Calculated properties

Compound & Symmetry & Case & Theory & Remark & Result \\
\hline
gas-phase reaction HfCl4 + Si(OOH)(OSiH3)3 → Hf(OOSi(OSiH3)3)Cl3 + HCl & - & second reactant: a molecular model of a hydroperoxide; surface modeled: silica & ωB97X-D3(BJ) & - & H-Cl distance (new bond in the second product) 1.28 Å; H-Cl Mayer bond order (new bond in the second product) 0.99 \\
gaseous MoCp(OH) & - & name: (cyclopentadienyl)(hydroxo)molybdenum & B2GP-PLYP-D3(BJ)//ωB97X-D3(BJ) & the singlet is spin-contaminated, so the true gap is probably about twice this & electronic energy of the singlet relative to the triplet 0.23 eV \\
4H-SiC & P63mc & vacancy of Si, on the quasi-cubic site of Si, net spin 3 μB at charge -1 and 2 μB at charge -2, in a metastable form at charge -1 & r2SCAN & the carrier changes its orbital on the way; such barriers missed their lab check, and real ones can be far lower & Marcus capture barrier (electron capture at charge -1) 0.09 eV \\
sublimation 1/2 Ga2(NMe2)4(Me)2(s) → GaC5H15N2(g) & - & molecular crystal, sp. gr. P21/c, Z_prim = 4, one ordered configuration of the disordered crystal & r²SCAN+rVV10//rev-vdW-DF2 & the same calculation in rev-vdW-DF2 missed its lab check on differences between like compounds & static sublimation energy (no vibrations) 148.5 kJ/mol; sublimation enthalpy at 298 K 143.2 kJ/mol \\
aqueous-phase oxidation of the silicon–hydrogen bond in Si(OH)3-H by peroxyacetic acid & - & stepwise oxidative pathway, 1 M etchant, 3 added explicit waters & B3LYP-D4/C-PCM & this method missed its lab check & Gibbs energy rise at 25 °C (between the two points that set ωB97M-V's barrier) 79.4 kJ/mol \\
a-Ta2O5 with a surface OH coverage of 4.7 per nm² & - & reaction C2H3O2* + H2O → AcOH + OH* at a full inhibitor layer of acetic acid (bound by AcOH + OH* → C2H3O2* + H2O; 3.9 per nm²), surface cell area 1.27 nm² & r²SCAN+rVV10 & this method missed its lab check on layers' densities and losses; includes a rearrangement of the surface; one patch of a glass that a learned potential made; the reference surface relaxed to a lower form; the slab has a lower form & activation barrier (from the adsorbed state) 0.24 eV \\
amorphous organosilicate dielectric (SiCOH) containing one -CH3 group per silicon atom (simulated as Si22C22O33H66) & - & reaction Si-CH3 + HCl → Si-Cl + CH4 of one molecule with one Si-CH3 bond, at a typical Si–C linkage of 1.84 Å, target Si bonded to 3 O and 1 C, leaving C to 3 H and 1 Si, with Si–C–X angles of 109°, 112° and 112° & transition-state theory on r²SCAN+rVV10 & not checked against measurements; the glass is a bond-switching model; may be several orders of magnitude too high; no tunnelling or back reaction & log10 of the rate constant in s⁻¹ (once the molecule is beside the bond, 25 °C) -23.2; log10 of the rate per bond in s⁻¹ (in equilibrium with the gas at 1 bar, 25 °C) -23.3 \\
single H atom trapped in an O vacancy in low-density amorphous InGaZnO4 (5.24 g cm⁻³) & - & Fermi level at the CB minimum, reservoirs ½O2 and ½H2 & DD-PBE0 & a learned potential made the glass; not checked against measurements; some of its traps are shallow in r2SCAN, and may ionise in a larger cell & standard deviation over sites of the formation energy (charge -1) 0.52 eV \\